BeAg2SiTe4 [I-4], Fe substituting for Si, 1 in 4 by r2SCAN+rVV10 => theoretical largest energy gap near the Fermi level 0.329 eV, theoretical energy gap between occupied and unoccupied states 0.000 eV